Relaxed structures from a DFT study of these cases:
- MoCl5 adsorbed on a full inhibitor layer of phenylphosphonic acid (bound by PhPO3H2 → PC6H6O3* + ½ H2; 4.5 per nm²) on bare TiN(100)
- the reaction MoCl5 → MoCl4* + Cl* at a full inhibitor layer of phenylphosphonic acid (bound by PhPO3H2 → PC6H6O3* + ½ H2; 4.5 per nm²) on bare TiN(100)
- the reaction [C6H5O3P]H* + MoCl5 → [C6H5O3P]MoCl4* + HCl at a full inhibitor layer of phenylphosphonic acid (bound by PhPO3H2 → PC6H6O3* + ½ H2; 4.5 per nm²) on bare TiN(100)
- MoCl5 adsorbed on a full inhibitor layer of phenylphosphonic acid (bound by PhPO3H2 → PC6H6O3* + ½ H2; 4.5 per nm²), less one molecule per cell, on bare TiN(100)
- the reaction MoCl5 → MoCl4* + Cl* at a full inhibitor layer of phenylphosphonic acid (bound by PhPO3H2 → PC6H6O3* + ½ H2; 4.5 per nm²), less one molecule per cell, on bare TiN(100)
- the reaction [C6H5O3P]H* + MoCl5 → [C6H5O3P]MoCl4* + HCl at a full inhibitor layer of phenylphosphonic acid (bound by PhPO3H2 → PC6H6O3* + ½ H2; 4.5 per nm²), less one molecule per cell, on bare TiN(100)

They can include metastable forms and reference structures, such as a clean host or a free molecule. Learned potentials proposed many of the starting structures, and made any amorphous part.

A slab (C48Cl5H48MoN80O24P8Ti80, net moment 2.6 μB), relaxed in r2SCAN+rVV10 with the first 80 atoms held:
294
Lattice="13.3585 0 0 0 13.3585 0 0 0 32.5" pbc="T T F"
N 0 0 6
N 6.679 0 6
Ti 4.676 0.668 6
Ti 11.355 0.668 6
N 2.672 1.336 6
N 9.351 1.336 6
Ti 0.668 2.004 6
Ti 7.347 2.004 6
N 5.343 2.672 6
N 12.023 2.672 6
Ti 3.34 3.34 6
Ti 10.019 3.34 6
N 1.336 4.008 6
N 8.015 4.008 6
Ti 6.011 4.676 6
Ti 12.691 4.676 6
N 4.008 5.343 6
N 10.687 5.343 6
Ti 2.004 6.011 6
Ti 8.683 6.011 6
N 0 6.679 6
N 6.679 6.679 6
Ti 4.676 7.347 6
Ti 11.355 7.347 6
N 2.672 8.015 6
N 9.351 8.015 6
Ti 0.668 8.683 6
Ti 7.347 8.683 6
N 5.343 9.351 6
N 12.023 9.351 6
Ti 3.34 10.019 6
Ti 10.019 10.019 6
N 1.336 10.687 6
N 8.015 10.687 6
Ti 6.011 11.355 6
Ti 12.691 11.355 6
N 4.008 12.023 6
N 10.687 12.023 6
Ti 2.004 12.691 6
Ti 8.683 12.691 6
Ti 0 0 8.112
Ti 6.679 0 8.112
N 4.676 0.668 8.112
N 11.355 0.668 8.112
Ti 2.672 1.336 8.112
Ti 9.351 1.336 8.112
N 0.668 2.004 8.112
N 7.347 2.004 8.112
Ti 5.343 2.672 8.112
Ti 12.023 2.672 8.112
N 3.34 3.34 8.112
N 10.019 3.34 8.112
Ti 1.336 4.008 8.112
Ti 8.015 4.008 8.112
N 6.011 4.676 8.112
N 12.691 4.676 8.112
Ti 4.008 5.343 8.112
Ti 10.687 5.343 8.112
N 2.004 6.011 8.112
N 8.683 6.011 8.112
Ti 0 6.679 8.112
Ti 6.679 6.679 8.112
N 4.676 7.347 8.112
N 11.355 7.347 8.112
Ti 2.672 8.015 8.112
Ti 9.351 8.015 8.112
N 0.668 8.683 8.112
N 7.347 8.683 8.112
Ti 5.343 9.351 8.112
Ti 12.023 9.351 8.112
N 3.34 10.019 8.112
N 10.019 10.019 8.112
Ti 1.336 10.687 8.112
Ti 8.015 10.687 8.112
N 6.011 11.355 8.112
N 12.691 11.355 8.112
Ti 4.008 12.023 8.112
Ti 10.687 12.023 8.112
N 2.004 12.691 8.112
N 8.683 12.691 8.112
N 6.683 0.001 10.232
Ti 4.677 0.686 10.206
Ti 11.37 0.67 10.248
N 2.665 1.336 10.246
Ti 0.655 2.008 10.241
Ti 7.358 2 10.22
N 5.345 2.67 10.248
Ti 3.326 3.33 10.215
Ti 10.015 3.334 10.243
Ti 6.03 4.654 10.211
Ti 12.694 4.68 10.237
N 4.004 5.338 10.237
Ti 1.978 6.029 10.225
Ti 8.692 6.013 10.223
N 6.679 6.673 10.229
Ti 4.67 7.349 10.198
Ti 11.356 7.354 10.249
Ti 0.669 8.679 10.237
Ti 7.365 8.673 10.201
N 5.341 9.355 10.234
Ti 3.307 10 10.218
Ti 10.029 10.019 10.232
N 8.023 10.688 10.227
Ti 12.69 11.348 10.248
Ti 6.027 11.361 10.2
N 4.003 12.02 10.235
Ti 1.982 12.702 10.225
Ti 8.698 12.695 10.214
N 9.361 1.335 10.264
N 12.02 2.677 10.281
N 1.334 4.012 10.264
N 8.021 4.005 10.266
N 10.688 5.344 10.262
N 13.351 6.684 10.28
N 2.67 8.01 10.263
N 9.356 8.017 10.274
N 12.024 9.351 10.278
N 1.33 10.687 10.264
N 10.695 12.025 10.275
N 13.356 13.357 10.277
Ti 4.012 5.335 12.224
N 4.702 7.338 12.244
N 7.31 8.682 12.242
Ti 5.342 9.352 12.229
Ti 4.013 12.032 12.219
N 4.662 0.651 12.267
N 11.378 0.678 12.326
Ti 2.669 1.363 12.341
N 0.657 2.003 12.332
N 7.358 2.005 12.29
Ti 5.346 2.629 12.346
N 9.99 3.329 12.321
N 3.366 3.353 12.28
N 5.983 4.66 12.264
N 12.71 4.697 12.295
N 2.009 6.01 12.329
N 8.679 6.021 12.295
Ti 6.664 6.672 12.309
N 11.32 7.347 12.327
N 0.702 8.683 12.29
N 3.355 10.027 12.335
N 10.026 10.025 12.313
Ti 7.997 10.714 12.303
N 5.99 11.347 12.294
N 12.676 11.352 12.33
N 2.034 12.695 12.296
N 8.677 12.68 12.289
Ti 6.687 13.332 12.336
Ti 9.346 1.325 12.38
Ti 12.034 2.674 12.434
Ti 1.342 4.03 12.405
Ti 7.987 4.003 12.415
Ti 10.664 5.355 12.364
Ti 2.711 8.004 12.445
Ti 9.306 8.037 12.429
Ti 12.004 9.355 12.448
Ti 1.362 10.665 12.407
Ti 10.687 12.027 12.407
Ti 0.024 13.346 12.407
Ti 0.029 6.681 12.466
O 6.64 0.053 14.288
O 6.626 6.513 14.339
O 7.944 10.634 14.309
O 9.427 1.073 14.449
O 2.662 1.629 14.376
O 5.409 2.246 14.443
O 11.938 2.978 14.414
O 1.52 3.888 14.389
O 7.692 4.229 14.383
O 10.709 5.164 14.385
O 13.277 6.908 14.43
O 8.884 8.298 14.404
O 12.161 9.167 14.396
O 1.253 10.809 14.367
O 10.597 12.224 14.489
O 0.28 13.136 14.49
Cl 3.166 7.813 14.723
H 6.331 7.878 14.943
H 3.557 0.611 14.992
P 5.673 0.883 15.105
H 5.286 3.613 15.057
P 6.76 5.193 15.106
H 10.837 6.444 15.099
O 6.43 8.87 15.08
P 7.946 9.298 15.061
O 4.357 0.033 15.215
H 9.54 2.378 15.154
P 1.922 2.684 15.226
P 11.06 3.921 15.235
O 5.314 4.609 15.219
P 12.426 7.906 15.234
H 8.077 11.855 15.199
H 0.482 1.109 15.31
P 0.586 11.834 15.275
P 9.741 13.199 15.326
H 11.814 11.57 15.356
O 11.061 7.277 15.619
O 9.76 3.211 15.679
H 3.274 10.899 15.77
O 0.731 1.912 15.859
O 12.606 11.371 15.927
O 8.466 12.507 15.851
H 12.04 1.462 16.036
H 2.811 5.325 16.102
H 0.35 4.941 16.18
H 8.918 6.837 16.218
H 1.705 8.838 16.232
H 7.637 2.69 16.348
H 10.491 9.854 16.272
C 2.784 3.246 16.673
C 8.405 9.618 16.748
C 2.893 11.326 16.69
C 1.642 11.948 16.709
C 6.259 1.09 16.772
C 11.721 4.416 16.82
C 7.278 5.551 16.77
C 10.469 0.306 16.891
C 3.008 4.606 16.889
C 13.097 8.246 16.856
C 11.607 1.099 16.95
C 13.041 4.821 17.025
C 8.349 6.407 17.03
C 7.226 2.034 17.104
C 1.054 8.65 17.072
C 9.74 9.888 17.052
H 2.839 1.266 17.534
H 6.405 9.44 17.508
H 5.005 12.875 17.491
H 5.741 4.334 17.635
C 3.03 2.322 17.693
C 7.434 9.675 17.747
C 5.757 0.241 17.756
H 9.83 4.038 17.759
C 6.562 5.003 17.834
H 11.278 7.633 17.803
C 10.854 4.336 17.916
H 4.561 10.67 17.859
C 3.612 11.192 17.868
C 1.129 12.429 17.916
H 0.139 12.859 17.943
C 12.276 8.006 17.961
H 8.964 12.655 18.05
C 3.442 5.038 18.135
C 9.871 13.239 18.08
C 12.159 1.461 18.169
H 13.04 2.091 18.188
C 0.125 5.084 18.314
H 3.599 6.096 18.311
C 8.672 6.723 18.342
C 7.661 2.135 18.418
C 1.536 8.78 18.365
C 10.1 10.2 18.354
H 1.139 5.415 18.477
H 9.478 7.416 18.543
H 2.569 9.043 18.524
H 11.135 10.422 18.581
H 8.411 2.868 18.681
C 3.472 2.761 18.932
C 6.194 0.345 19.066
C 6.899 5.314 19.142
C 7.802 9.983 19.051
C 3.106 11.686 19.066
C 1.867 12.315 19.086
C 3.655 4.121 19.159
C 11.304 4.607 19.198
C 10.432 0.231 19.3
C 11.574 1.019 19.35
C 12.74 8.212 19.25
C 7.141 1.304 19.402
C 12.629 4.96 19.401
C 7.949 6.184 19.398
C 9.134 10.235 19.355
C 0.699 8.592 19.458
H 3.655 2.044 19.723
Cl 4.849 8.173 19.699
H 7.047 10.002 19.828
H 5.787 13.043 19.824
H 10.616 4.531 20.033
H 6.332 4.89 19.962
H 3.657 11.54 19.988
H 1.454 12.681 20.019
H 3.961 4.469 20.137
H 12.077 8.038 20.091
H 9.959 13.253 20.216
H 12.001 1.303 20.305
H 7.484 1.401 20.426
H 13 5.171 20.398
H 8.191 6.453 20.42
H 9.421 10.472 20.373
H 1.08 8.728 20.463
Cl 2.311 6.302 21.647
Mo 4.127 7.655 21.796
Cl 3.476 9.738 22.526
Cl 5.711 6.223 22.65

A slab (C48Cl5H48MoN80O24P8Ti80, net moment 2.6 μB), relaxed in r2SCAN+rVV10 with the first 80 atoms held:
294
Lattice="13.3585 0 0 0 13.3585 0 0 0 32.5" pbc="T T F"
N 0 0 6
N 6.679 0 6
Ti 4.676 0.668 6
Ti 11.355 0.668 6
N 2.672 1.336 6
N 9.351 1.336 6
Ti 0.668 2.004 6
Ti 7.347 2.004 6
N 5.343 2.672 6
N 12.023 2.672 6
Ti 3.34 3.34 6
Ti 10.019 3.34 6
N 1.336 4.008 6
N 8.015 4.008 6
Ti 6.011 4.676 6
Ti 12.691 4.676 6
N 4.008 5.343 6
N 10.687 5.343 6
Ti 2.004 6.011 6
Ti 8.683 6.011 6
N 0 6.679 6
N 6.679 6.679 6
Ti 4.676 7.347 6
Ti 11.355 7.347 6
N 2.672 8.015 6
N 9.351 8.015 6
Ti 0.668 8.683 6
Ti 7.347 8.683 6
N 5.343 9.351 6
N 12.023 9.351 6
Ti 3.34 10.019 6
Ti 10.019 10.019 6
N 1.336 10.687 6
N 8.015 10.687 6
Ti 6.011 11.355 6
Ti 12.691 11.355 6
N 4.008 12.023 6
N 10.687 12.023 6
Ti 2.004 12.691 6
Ti 8.683 12.691 6
Ti 0 0 8.112
Ti 6.679 0 8.112
N 4.676 0.668 8.112
N 11.355 0.668 8.112
Ti 2.672 1.336 8.112
Ti 9.351 1.336 8.112
N 0.668 2.004 8.112
N 7.347 2.004 8.112
Ti 5.343 2.672 8.112
Ti 12.023 2.672 8.112
N 3.34 3.34 8.112
N 10.019 3.34 8.112
Ti 1.336 4.008 8.112
Ti 8.015 4.008 8.112
N 6.011 4.676 8.112
N 12.691 4.676 8.112
Ti 4.008 5.343 8.112
Ti 10.687 5.343 8.112
N 2.004 6.011 8.112
N 8.683 6.011 8.112
Ti 0 6.679 8.112
Ti 6.679 6.679 8.112
N 4.676 7.347 8.112
N 11.355 7.347 8.112
Ti 2.672 8.015 8.112
Ti 9.351 8.015 8.112
N 0.668 8.683 8.112
N 7.347 8.683 8.112
Ti 5.343 9.351 8.112
Ti 12.023 9.351 8.112
N 3.34 10.019 8.112
N 10.019 10.019 8.112
Ti 1.336 10.687 8.112
Ti 8.015 10.687 8.112
N 6.011 11.355 8.112
N 12.691 11.355 8.112
Ti 4.008 12.023 8.112
Ti 10.687 12.023 8.112
N 2.004 12.691 8.112
N 8.683 12.691 8.112
N 6.683 0.001 10.234
Ti 4.677 0.685 10.207
Ti 11.37 0.669 10.248
N 2.664 1.336 10.247
Ti 0.655 2.007 10.24
Ti 7.358 1.999 10.221
N 5.345 2.67 10.247
Ti 3.326 3.33 10.215
Ti 10.016 3.333 10.243
Ti 6.031 4.655 10.211
Ti 12.693 4.68 10.235
N 4.004 5.338 10.237
Ti 1.978 6.03 10.224
Ti 8.692 6.013 10.223
N 6.68 6.672 10.23
Ti 4.672 7.35 10.198
Ti 11.356 7.355 10.248
Ti 0.668 8.68 10.237
Ti 7.365 8.673 10.202
N 5.341 9.356 10.236
Ti 3.307 10.001 10.219
Ti 10.028 10.019 10.231
N 8.023 10.688 10.227
Ti 12.69 11.348 10.249
Ti 6.027 11.361 10.202
N 4.003 12.02 10.236
Ti 1.982 12.702 10.226
Ti 8.697 12.695 10.216
N 9.361 1.334 10.265
N 12.02 2.677 10.281
N 1.333 4.012 10.262
N 8.021 4.005 10.265
N 10.688 5.344 10.261
N 13.351 6.685 10.28
N 2.671 8.01 10.264
N 9.356 8.017 10.274
N 12.024 9.351 10.279
N 1.331 10.688 10.265
N 10.694 12.025 10.275
N 13.356 13.357 10.278
Ti 4.012 5.335 12.223
N 4.704 7.336 12.244
N 7.312 8.682 12.241
Ti 5.343 9.351 12.232
Ti 4.012 12.032 12.221
N 4.661 0.651 12.265
N 11.378 0.678 12.326
Ti 2.667 1.366 12.342
N 0.656 2.002 12.328
N 7.358 2.003 12.29
Ti 5.345 2.63 12.344
N 9.991 3.329 12.32
N 3.364 3.355 12.28
N 5.984 4.66 12.263
N 12.708 4.698 12.291
N 2.009 6.011 12.329
N 8.68 6.021 12.293
Ti 6.665 6.669 12.312
N 11.32 7.347 12.325
N 0.701 8.683 12.29
N 3.356 10.028 12.333
N 10.026 10.025 12.313
Ti 7.998 10.715 12.304
N 5.99 11.347 12.296
N 12.676 11.352 12.331
N 2.034 12.696 12.297
N 8.677 12.681 12.291
Ti 6.686 13.334 12.34
Ti 9.347 1.322 12.381
Ti 12.033 2.675 12.432
Ti 1.34 4.032 12.399
Ti 7.99 3.999 12.413
Ti 10.664 5.356 12.363
Ti 2.711 8.005 12.441
Ti 9.306 8.038 12.428
Ti 12.004 9.355 12.448
Ti 1.362 10.665 12.408
Ti 10.688 12.026 12.406
Ti 0.024 13.346 12.409
Ti 0.028 6.683 12.465
O 6.629 0.058 14.297
O 6.641 6.504 14.345
O 7.942 10.637 14.31
O 2.654 1.645 14.38
O 5.393 2.247 14.433
O 11.947 2.987 14.414
O 1.486 3.884 14.379
O 7.702 4.215 14.379
O 10.707 5.168 14.382
O 13.27 6.905 14.43
O 8.887 8.302 14.406
O 12.156 9.165 14.397
O 1.258 10.811 14.369
O 9.439 1.071 14.453
O 10.597 12.215 14.488
O 0.282 13.137 14.496
Cl 3.178 7.822 14.719
H 6.331 7.875 14.94
H 3.536 0.617 14.989
H 5.292 3.603 15.047
P 5.65 0.886 15.104
P 6.772 5.18 15.106
H 10.827 6.451 15.104
O 6.426 8.869 15.065
P 7.942 9.299 15.058
O 4.335 0.035 15.207
H 9.563 2.376 15.152
P 1.905 2.695 15.229
P 11.068 3.929 15.233
O 5.326 4.599 15.217
P 12.421 7.904 15.236
H 8.074 11.859 15.202
H 0.483 1.105 15.327
P 0.587 11.833 15.278
P 9.746 13.194 15.327
H 11.816 11.562 15.353
O 11.058 7.278 15.629
O 9.774 3.209 15.681
H 3.29 10.928 15.773
O 0.734 1.907 15.878
H 2.834 5.349 15.949
O 12.607 11.366 15.926
O 8.467 12.51 15.853
H 12.028 1.486 16.043
H 0.363 4.927 16.181
H 8.884 6.868 16.225
H 1.7 8.84 16.205
H 7.743 2.552 16.286
H 10.481 9.83 16.305
C 2.754 3.315 16.659
C 2.899 11.339 16.696
C 1.64 11.944 16.717
C 6.219 1.112 16.773
C 11.728 4.427 16.818
C 3.015 4.681 16.782
C 7.292 5.523 16.773
C 8.387 9.613 16.751
C 10.481 0.291 16.893
C 13.102 8.243 16.854
C 11.604 1.105 16.956
C 13.053 4.811 17.025
C 8.336 6.41 17.037
C 7.28 1.964 17.067
C 1.062 8.647 17.053
C 9.72 9.865 17.075
H 6.374 9.45 17.484
H 5.805 4.238 17.634
H 4.792 13.086 17.56
H 2.734 1.403 17.662
C 2.963 2.46 17.746
C 7.403 9.673 17.738
C 5.622 0.374 17.793
H 9.826 4.09 17.754
C 6.608 4.93 17.835
H 11.294 7.628 17.824
C 10.858 4.362 17.913
H 4.58 10.708 17.861
C 3.618 11.204 17.875
C 1.118 12.407 17.926
C 3.466 5.188 17.991
C 12.295 7.999 17.968
H 9.002 12.6 18.048
H 0.122 12.826 17.955
H 3.656 6.25 18.091
C 9.899 13.198 18.08
C 12.155 1.464 18.177
H 13.023 2.111 18.198
C 0.144 5.056 18.316
C 8.662 6.718 18.349
C 1.563 8.766 18.339
C 7.735 2.067 18.373
C 10.066 10.161 18.385
H 1.165 5.363 18.479
H 2.6 9.026 18.484
H 8.568 2.718 18.601
H 9.447 7.435 18.552
H 11.1 10.368 18.628
C 3.417 2.975 18.952
C 7.755 9.972 19.048
C 6.077 0.485 19.098
C 3.653 4.34 19.077
C 6.951 5.23 19.145
C 3.098 11.673 19.077
C 1.85 12.285 19.099
C 11.311 4.622 19.196
C 10.461 0.184 19.302
C 12.779 8.198 19.252
C 11.586 0.997 19.355
C 7.134 1.336 19.39
C 12.644 4.944 19.402
C 7.97 6.136 19.403
C 0.742 8.572 19.443
C 9.086 10.204 19.372
Cl 4.84 8.122 19.74
H 3.572 2.313 19.796
H 6.99 9.997 19.814
H 5.598 13.27 19.884
H 10.62 4.56 20.029
H 3.981 4.745 20.027
H 6.411 4.772 19.964
H 3.647 11.522 20
H 1.428 12.632 20.035
H 12.129 8.021 20.101
H 10.001 13.185 20.216
H 12.012 1.279 20.311
H 7.497 1.429 20.407
H 13.018 5.14 20.4
H 8.213 6.397 20.427
H 1.138 8.7 20.443
H 9.362 10.431 20.396
Cl 2.261 6.295 21.771
Mo 4.113 7.608 21.837
Cl 5.677 6.128 22.644
Cl 3.545 9.719 22.554

A slab (C42Cl5H42MoN80O21P7Ti80, net moment 2 μB), relaxed in r2SCAN+rVV10 with the first 80 atoms held:
278
Lattice="13.3585 0 0 0 13.3585 0 0 0 30" pbc="T T F"
N 0 0 6
N 6.679 0 6
Ti 4.676 0.668 6
Ti 11.355 0.668 6
N 2.672 1.336 6
N 9.351 1.336 6
Ti 0.668 2.004 6
Ti 7.347 2.004 6
N 5.343 2.672 6
N 12.023 2.672 6
Ti 3.34 3.34 6
Ti 10.019 3.34 6
N 1.336 4.008 6
N 8.015 4.008 6
Ti 6.011 4.676 6
Ti 12.691 4.676 6
N 4.008 5.343 6
N 10.687 5.343 6
Ti 2.004 6.011 6
Ti 8.683 6.011 6
N 0 6.679 6
N 6.679 6.679 6
Ti 4.676 7.347 6
Ti 11.355 7.347 6
N 2.672 8.015 6
N 9.351 8.015 6
Ti 0.668 8.683 6
Ti 7.347 8.683 6
N 5.343 9.351 6
N 12.023 9.351 6
Ti 3.34 10.019 6
Ti 10.019 10.019 6
N 1.336 10.687 6
N 8.015 10.687 6
Ti 6.011 11.355 6
Ti 12.691 11.355 6
N 4.008 12.023 6
N 10.687 12.023 6
Ti 2.004 12.691 6
Ti 8.683 12.691 6
Ti 0 0 8.112
Ti 6.679 0 8.112
N 4.676 0.668 8.112
N 11.355 0.668 8.112
Ti 2.672 1.336 8.112
Ti 9.351 1.336 8.112
N 0.668 2.004 8.112
N 7.347 2.004 8.112
Ti 5.343 2.672 8.112
Ti 12.023 2.672 8.112
N 3.34 3.34 8.112
N 10.019 3.34 8.112
Ti 1.336 4.008 8.112
Ti 8.015 4.008 8.112
N 6.011 4.676 8.112
N 12.691 4.676 8.112
Ti 4.008 5.343 8.112
Ti 10.687 5.343 8.112
N 2.004 6.011 8.112
N 8.683 6.011 8.112
Ti 0 6.679 8.112
Ti 6.679 6.679 8.112
N 4.676 7.347 8.112
N 11.355 7.347 8.112
Ti 2.672 8.015 8.112
Ti 9.351 8.015 8.112
N 0.668 8.683 8.112
N 7.347 8.683 8.112
Ti 5.343 9.351 8.112
Ti 12.023 9.351 8.112
N 3.34 10.019 8.112
N 10.019 10.019 8.112
Ti 1.336 10.687 8.112
Ti 8.015 10.687 8.112
N 6.011 11.355 8.112
N 12.691 11.355 8.112
Ti 4.008 12.023 8.112
Ti 10.687 12.023 8.112
N 2.004 12.691 8.112
N 8.683 12.691 8.112
N 6.68 0.003 10.242
Ti 4.683 0.677 10.224
Ti 11.384 0.676 10.212
N 9.355 1.338 10.242
Ti 0.674 2.014 10.22
Ti 7.333 2.009 10.222
N 12.023 2.675 10.244
Ti 3.339 3.329 10.227
Ti 10.015 3.367 10.219
Ti 6.023 4.663 10.225
Ti 12.693 4.674 10.23
N 4.004 5.341 10.243
Ti 1.975 6.002 10.228
Ti 8.681 6.023 10.241
N 6.681 6.681 10.248
Ti 4.691 7.342 10.22
Ti 11.351 7.331 10.249
N 2.67 8.012 10.241
Ti 0.653 8.686 10.225
Ti 7.363 8.685 10.224
N 5.34 9.357 10.241
Ti 3.312 10.032 10.231
Ti 10.018 9.995 10.223
N 8.022 10.683 10.246
Ti 12.719 11.338 10.225
Ti 6.033 11.361 10.209
N 4.008 12.027 10.247
N 10.693 12.02 10.24
Ti 1.987 12.704 10.226
Ti 8.663 12.679 10.204
N 0.002 0 10.252
N 2.673 1.335 10.258
N 5.341 2.671 10.261
N 1.338 4.008 10.269
N 8.014 4.012 10.256
N 10.685 5.346 10.279
N 13.352 6.68 10.272
N 9.354 8.01 10.276
N 12.018 9.343 10.258
N 1.339 10.689 10.268
Ti 9.352 1.348 12.23
Ti 4.015 5.338 12.237
Ti 2.677 8.02 12.228
Ti 5.336 9.358 12.23
Ti 4.014 12.035 12.246
Ti 10.686 12.025 12.219
N 4.671 0.656 12.289
N 11.345 0.653 12.316
N 0.66 1.998 12.294
N 7.368 2.011 12.3
N 9.994 3.322 12.262
N 3.362 3.351 12.302
N 5.986 4.669 12.294
N 12.705 4.679 12.298
N 8.687 6.017 12.322
Ti 6.656 6.701 12.344
N 11.326 7.326 12.332
N 0.691 8.691 12.294
N 7.322 8.687 12.309
N 10.039 10.03 12.292
N 6.004 11.348 12.316
N 12.673 11.349 12.305
N 2.028 12.699 12.299
N 8.708 12.698 12.312
Ti 2.654 1.361 12.374
Ti 5.35 2.617 12.381
Ti 12.047 2.637 12.357
Ti 1.343 4.032 12.432
Ti 7.97 4.028 12.36
Ti 10.671 5.319 12.445
N 2.014 6.021 12.359
Ti 0.004 6.663 12.424
N 4.66 7.356 12.353
Ti 9.333 8.028 12.417
Ti 12.026 9.344 12.366
N 3.347 10.021 12.382
Ti 1.35 10.692 12.43
Ti 8.014 10.707 12.382
Ti 6.722 13.329 12.368
Ti 13.355 13.352 12.375
O 6.749 0.075 14.329
O 11.937 2.68 14.307
O 8.145 10.649 14.332
O 2.574 1.581 14.421
O 1.46 3.855 14.404
O 7.721 4.246 14.446
O 10.71 4.899 14.419
O 6.668 6.558 14.388
O 13.265 6.867 14.408
O 12.114 9.128 14.392
O 1.183 10.924 14.42
O 0.114 13.245 14.395
O 5.429 2.247 14.502
O 9.158 8.316 14.501
H 3.595 0.549 14.996
H 8.804 3.251 15.049
P 5.717 0.865 15.118
P 10.947 3.538 15.081
H 6.765 7.907 15.147
H 12.094 10.458 15.118
O 4.409 13.337 15.14
O 9.617 2.684 15.156
H 5.291 3.685 15.154
P 6.798 5.242 15.158
P 12.501 7.892 15.239
P 8.311 9.411 15.201
P 0.311 11.929 15.171
H 0.195 1.273 15.319
P 1.829 2.646 15.26
O 5.338 4.679 15.285
H 10.365 7.639 15.352
O 12.215 11.408 15.426
O 6.901 8.818 15.538
H 1.975 7.637 15.783
O 0.597 1.955 15.914
O 11.178 7.341 15.852
H 9.504 11.919 15.998
H 9.476 5.54 16.19
H 12.934 5.262 16.251
H 2.896 11.27 16.331
H 2.31 5.263 16.379
C 1.506 8.092 16.649
C 0.128 8.332 16.64
H 7.008 2.998 16.68
C 2.723 3.178 16.693
C 8.988 9.967 16.745
C 6.297 0.973 16.789
C 11.518 3.725 16.752
C 7.409 5.553 16.796
C 1.025 12.237 16.77
C 9.487 11.266 16.862
C 12.518 4.653 17.045
C 8.787 5.615 17.019
C 2.722 4.525 17.057
C 2.312 11.794 17.078
H 5.735 12.286 17.189
H 3.191 1.161 17.313
C 6.919 2.112 17.291
H 10.219 2.195 17.531
H 12.62 13.236 17.507
C 3.227 2.214 17.571
C 6.198 13.184 17.583
H 5.454 5.671 17.694
H 11.799 9.096 17.747
C 0.262 12.892 17.743
C 11.008 2.903 17.759
H 3.322 8.224 17.799
H 8.473 8.159 17.793
C 2.254 8.411 17.772
C 12.869 8.915 17.751
C 6.521 5.716 17.863
C 8.914 9.144 17.872
C 9.922 11.725 18.098
H 10.285 12.742 18.193
C 12.983 4.779 18.346
C 3.209 4.899 18.301
C 9.272 5.798 18.307
C 2.826 12 18.354
H 10.343 5.847 18.468
C 7.418 2.123 18.587
H 0.386 5.514 18.577
H 3.189 5.937 18.611
H 3.813 11.629 18.605
C 3.745 2.6 18.798
C 1.634 8.979 18.882
C 0.268 9.24 18.866
Cl 5.72 9.508 18.894
C 6.702 13.193 18.873
H 7.883 3.023 18.972
C 0.785 13.103 19.008
C 11.495 3.018 19.054
C 7.013 5.907 19.147
C 9.353 9.608 19.102
C 3.725 3.941 19.168
C 9.856 10.9 19.215
C 12.476 3.959 19.349
C 2.065 12.651 19.317
C 7.304 0.984 19.377
C 8.386 5.934 19.37
H 4.151 1.85 19.468
H 6.634 12.305 19.491
H 13.149 9.689 19.729
H 0.194 0.26 19.756
H 11.094 2.385 19.838
H 2.223 9.206 19.762
H 6.319 6.038 19.968
H 9.262 8.981 19.981
H 4.106 4.252 20.134
H 10.163 11.272 20.185
H 2.469 12.795 20.312
H 7.682 0.981 20.394
H 12.846 4.058 20.363
H 8.76 6.078 20.377
Cl 4.08 7.302 20.736
Mo 5.52 9.19 21.142
Cl 6.985 10.999 21.609
Cl 3.793 10.272 22.125
Cl 6.944 7.8 22.235
